Computed values

Task: estimate the HSE06 on r2SCAN geometries result for an O atom (bonded to 1 In, 1 Ga and 1 Zn; to 1 In, 1 Ga and 2 Zn without the defect; 2.74 Å from the defect) at an O vacancy holding one H (charge +1; as H on metal; the missing O was bonded to 3 In and 1 Zn; nearest metals In at 1.8 Å, In at 2.5 Å, In at 2.8 Å, In at 2.9 Å and Zn at 3.0 Å) in low-density non-crystalline InGaZnO$_{4}$ (mass density 5.53 g/cm³) (remark: such values missed their lab check; a learned potential made the glass; the sign means little, as η is near 1).
Answer: NQCC C_Q for ¹⁷O 4.46 MHz